At the r²SCAN+rVV10 level, the etch step (*GeCl)(*Si)2SiCl + HCl(g) → (*GeCl)(*Si)SiCl2 + *SiH (HCl breaking the Si-Si back bond) on Si0.5Ge0.5(100)-(2×1):Cl (one Cl per dimer atom) (at the Si that starts bonded to Cl at 2.05, Si at 2.34, Si at 2.36 and Ge at 2.47 Å, whose 2.36 Å bond breaks, 1.22 nm² cell) (remark: one random arrangement of the alloy) shows a Si-Cl distance at the transition state (a bond that the reaction forms) of 2.80 Å, a Si-H distance at the transition state (a bond that the reaction forms) of 1.69 Å, a Cl-H distance at the transition state (a bond that the reaction breaks) of 1.82 Å, a Si-Si distance at the transition state (a bond that the reaction breaks) of 2.75 Å and a lower bound on the transition state's imaginary frequency of 481 cm-1.